Computed values

| compound | space group | system | functional | remark | isotropic hyperfine coupling constant a_iso for ¹¹⁵In [MHz] | ¹¹⁵In dipolar hyperfine coupling T (A∥ = A_iso + 2T) [MHz] |
|---|---|---|---|---|---|---|
| bixbyite In2O3 | No. 206 | F(i)-H(i) pair, charge +1, spin 1/2, about C1 symmetry, nucleus: In with 6 O at 2.08 to 2.27 Å, 2.27 Å from the atom with the most spin | r²SCAN on HSE06 geometries | the defect's images may have set the spin's place; the isotropic part lacks core polarization | -129 | -3.27 |
| InGaZnO4 | No. 10 | Sn(In)-V(In) pair, Ga and Zn ordered in rows, charge -1, spin 1/2, on the In site with 6 O at a mean 2.19 Å and the In site with 6 O at a mean 2.19 Å, about C1 symmetry, nucleus: In with 6 O at 2.09 to 2.26 Å, 2.23 Å from the atom with the most spin | DFT-HSE06 | the isotropic part lacks core polarization | -78.6 | -2.15 |